Computed values

| Crystal | Case | Method | Remark | Fermi level position above the In0.5Ga0.5As VBM where the stable charge state changes between +1 and 0 [eV] |
|---|---|---|---|---|
| As dangling bond (backed by one As, one Ga and one In) with O in place of the As near the interface of Al2O3 on As-terminated In0.5Ga0.5As(001) | in the In0.5Ga0.5As, 0.9 Å away from interface 1 with Al2O3, top (001) face, arsenic termination | HISS | one site in one model; the same calculation in HSE06 missed its lab check | 0.11 |